First-principles data

Au₂Zn₂Sb (I4/mmm, No. 139); DFT (r2SCAN); reflectance at 450 nm 66 %; reflectance at 550 nm 68 %; reflectance at 633 nm 69 %; reflectance at 650 nm 68 %
Li3Cu4SnO8 (C2/m); DFT (r2SCAN); net magnetization 0.00 μ_B/atom
La₂MnPt₄Sn₃ (P4̄m2, No. 115); DFT (r2SCAN); average atomic basin volume of lanthanum from Bader analysis 22.7 Å³; average atomic basin volume of manganese from Bader analysis 13.9 Å³; average atomic basin volume of platinum from Bader analysis 25.9 Å³; average atomic basin volume of tin from Bader analysis 19.6 Å³
Cs₃KZn₂Sn₂ (Pm, No. 6); DFT (r2SCAN); VB1–VB2 splitting 0.54 eV
HfRhAuZn (I4̄m2, No. 119); DFT (r2SCAN); plasma energy ħω_p 1.91 eV; Fermi velocity v_F (rms) 4.66 ×10⁵ m/s; resistivity–mean free path product (ρλ) 69.1 ×10⁻¹⁶ Ω m²; minimum plasma energy ħω_p 1.90 eV; maximum plasma energy ħω_p 1.92 eV; ρ × λ (best axis) 59.1 ×10⁻¹⁶ Ω m²
YTiCo₄ (F4̄3m, No. 216); DFT (r2SCAN); mean Co spin moment together with the spin it induces in its surroundings 0.90 μ_B
C₅H₁₀N₂S₅ (P1̄, No. 2); hybrid DFT (HSE06); calculated minimum vertical gap between the valence and conduction bands 4.11 eV; calculated electronic band gap E_g with SOC included 4.07 eV
BaPdSeO₆ (P312, No. 149); DFT (r2SCAN); K/μ 2.41; longitudinal wave velocity 5.58 km/s; speed of sound (transverse waves) 2.88 km/s; Debye-averaged speed of sound 3.23 km/s; θ_D 396 K; theoretical minimum κ_L 1.1 W/mK
Ag₂HgAuF₈ (P1̄, No. 2); DFT (r2SCAN); magnitude of the spin contribution to the silver magnetic moment in the presence of SOC 0.30 μ_B; total spin magnetization with SOC 0.98 μB per formula unit
La₃Au₂Zn (Cmmm, No. 65); DFT (r2SCAN); density of states at the Fermi energy 0.70 per eV per atom
TmMo₂SbO₉ (C2/c, No. 15); DFT (r2SCAN); average net Bader charge per Tm atom 2.34 e; average net Bader charge per Mo atom 2.75 e; average net Bader charge per Sb atom 2.02 e; average net Bader charge per O atom -1.10 e
K3Na2RhF9 (C2/m); DFT (r2SCAN); shortest Rh–F bond length 1.90 angstrom; shortest Na–F bond length 2.15 angstrom; shortest K–F bond length 2.59 angstrom